## vysotskite (PdS), at 3 GPa
HSE03 results
computed bandgap energy: 0.67 eV
experiment: PdS (P42/m): band gap 1.6 eV (approximate, n-type)

## VW$_2$MoS$_8$ (space group P3m1, trigonal)
TPSS results
mean density of states in a window of roughly ±0.4 eV centred on E$_F$: 0.143 states/eV per atom
spin polarization near the Fermi level: -25.52 %
maximum local spin moment: 0.763 μ_B

## Y$_3$ScO$_6$ (space group R3, rhombohedral)
r²SCAN results
remark: doubtful
m$_h$* (harmonic average over directions): 2.872 m_e

## Sr$_2$HfPbO$_6$ (space group I4/m, tetragonal)
WC results
remark: doubtful
m$_h$* (harmonic average over directions): 1.389 m_e

## NbWTi₂O₈ (space group No. 71), +4.5% [100] uniaxial strain
r²SCAN results
lattice parameter a: 6.102 Å
cell parameter along the b axis: 6.552 Å
unit-cell parameter c: 6.701 Å
density: 6.204 g/cm3
avg. NN distance r$_{NN}$: 1.987 Å
shortest Ti nearest-neighbour distance: 1.990 Å

## PbAl$_2$SnO$_6$ (space group P4/mmm, tetragonal), on the lattice of PbRu2SnO6
GGA-PBE results
avg. NN distance r$_{NN}$: 2.115 Å
mean bond length between the Al site and its 6 nearest neighbours: 1.989 Å

## Si$_8$CGe$_7$ (space group Amm2, orthorhombic), -1% uniaxial strain along [100]
GFN1-xTB (tight binding) results
mean density of states in a window of roughly ±0.4 eV centred on E$_F$: 0.085 states/eV per atom
energy relative to the unstrained structure: 0.763 meV per atom
uniaxial tensile stress (negative in compression): -1.149 GPa

## NbMn$_2$Al (space group Fm$\bar{3}$m, cubic), on the lattice of VMn2Al
GGA-PBE results
avg. NN distance r$_{NN}$: 2.516 Å
mean bond length between the Nb site and its 8 nearest neighbours: 2.516 Å

## Co$_4$Cu$_3$Al$_7$ (space group P3m1, trigonal), +1.6% uniaxial strain along [11-20], other dimensions held
EAM (force field) results
remark: doubtful: it relaxed to a cell whose proportions differ from the given one's by over 8%
energy relative to the unstrained structure: 1.451 meV per atom
uniaxial tensile stress (negative in compression): 2.078 GPa

## ordered GaP$_{0.5}$As$_{0.5}$ (space group Pmn2$_1$, orthorhombic)
PET-OMat-S+D3(BJ) (machine-learned potential) results
volume per atom: 21.5 A^3/atom

## LaLuTa2S8 (space group Cm)
r2SCAN+rVV10 results
m$_h$* (harmonic average over directions): 2.040 m_e

## LiAgB$_2$Si$_2$ (space group P$\bar{3}$m1, trigonal), on the lattice of LiCuB2Si2
TPSS results
mean density of states in a window of roughly ±0.2 eV centred on E$_F$: 0.139 states/eV per atom